Al3ScO6 (No. 146) by mBJ (remark: doubtful) -> hole effective mass mh* harmonically averaged over directions 1.305 mₑ
TiO2 (No. 227), -2.25% biaxial strain in the (110) plane, other dimensions held by DFT-PBEsol (remark: doubtful) -> hole effective mass mh* harmonically averaged over directions 1.281 mₑ; vs observed: unstrained TiO2 (anatase, I41/amd): hole mass 0.8 m_e (298 K)
Ga3B3N5As (No. 8) by DFT-PBE (remark: doubtful) -> hole effective mass mh* harmonically averaged over directions 0.396 mₑ
Na2S (No. 194), at 8 GPa by WC -> hole effective mass mh* harmonically averaged over directions 0.541 mₑ
Cd3SSe2 (No. 146), +3% biaxial strain in the (0001) plane by GLLB-SC -> hole effective mass mh* harmonically averaged over directions 0.320 mₑ
ReNbS4, 2D slab by DFT-PBEsol -> hole effective mass mh* harmonically averaged over directions 2.932 mₑ
α-AlCaF5 (No. 15) by DFT-PBE (remark: doubtful) -> hole effective mass mh* harmonically averaged over directions 5.046 mₑ
InAl2P3 (P3m1) by DFT-r2SCAN -> hole effective mass mh* harmonically averaged over directions 0.328 mₑ